Calculated properties

At the a mean-field microkinetic model on rev-vdW-DF2 (worse than guessing on published processes) level, thermally driven ALD of TiSi₂ on the silicon-terminated (021) plane of its C49 polymorph (cell edges b > c > a), dosing TiI₄ and then SiH₃Cl (doses: 10 Pa for 2 s then 100 Pa for 10 s, with 5 s purges) (remark: this model missed its lab check; some by-products' volatility is assumed; self-limited growth) shows a net Si growth per cycle (300 °C) of 2.4 atoms/nm², a net Ti growth per cycle (300 °C) of 1.2 atoms/nm², a net Si growth per cycle (400 °C) of 3.4 atoms/nm² and a net Ti growth per cycle (400 °C) of 1.7 atoms/nm².
According to a mean-field microkinetic model on optB88-vdW//rev-vdW-DF2 (worse than guessing on published processes), thermal ALD of WSi2 on Si-terminated tetragonal WSi2(112) from WCl6, then SiH2Cl2 (doses: 10 Pa for 2 s then 100 Pa for 10 s, with 5 s purges) (remark: this model missed its lab check; some by-products' volatility is assumed; saturation is unsure, as dense layers rebuild the surface; self-limited growth; the amount may depend on the film's assumed reach) has a net Si growth per cycle (400 °C) of 0.31 atoms/nm² and a net W growth per cycle (400 °C) of 0.16 atoms/nm².
At the a mean-field microkinetic model on rev-vdW-DF2 (worse than guessing on published processes) level, three-step thermal ALD of TaSi₂ with TaF₅, Si₂Cl₆ and H₂ pulses, in that order, on Si-terminated TaSi₂(101̄2) (doses: 10 Pa for 2 s then 100 Pa for 10 s then 100 Pa for 10 s, with 5 s purges) (remark: this model missed its lab check; some by-products' volatility is assumed; no growth of TaSi2; that may be false, as this functional puts deposition too far uphill; not yet steady) shows a net Si growth per cycle (100 °C) of -0.0094 atoms/nm², a net Ta growth per cycle (100 °C) of 0.0057 atoms/nm², a net Si growth per cycle (200 °C) of 0.00 atoms/nm² and a net Ta growth per cycle (200 °C) of 0.0051 atoms/nm².
According to a mean-field microkinetic model on RPBE//rev-vdW-DF2 (worse than guessing on published processes), thermal ALD of TiSi on Si-terminated TiSi(210) (axes b < c < a) from TiCl4, then SiHCl3, then H2 (doses: 10 Pa for 2 s then 100 Pa for 10 s then 100 Pa for 10 s, with 5 s purges) (remark: this model missed its lab check; etching; that may be false, as this functional puts deposition too far uphill; the amount may depend on the film's assumed reach; etching may be this functional's error) has a net Si growth per cycle (400 °C) of -7.5 atoms/nm² and a net Ti growth per cycle (400 °C) of -7.5 atoms/nm².